compound & space group & case & method & remark & maximum site-projected spin moment [μB] \\
\hline
CrFrSe$_2$ & R3m, no. 160 & (11$\bar{2}$0) slab, 5.8 Å film & r2SCAN & - & 3.386 \\
fluorite neptunium dioxide & - & (110) slab, 9.4 Å film & HSE06 & - & 2.651 \\
F$_6$KMnV & P312, no. 149 & (11$\bar{2}$0) slab, 5.5 Å film & HISS & - & 4.230 \\
Cl$_6$HgK$_2$Mn & P$\bar{1}$, no. 2 & (110) slab, 14.4 Å film & HISS & not the ground state & 4.523 \\